Computed values

HSE06 hybrid DFT run on Ni3BiO6 in Cmcm finished: calculated band gap = 1.03 eV
r2SCAN meta-GGA run on La2GaSi2 in Immm finished: calculated band gap = 0.00 eV
an optimally tuned hybrid with spin-orbit coupling run on cubic perovskite MgRbF3 finished: calculated band gap = 12.95 eV
DFT (PBE) run on Al3TiZr2Si4 in Cmmm finished: calculated band gap = 0.00 eV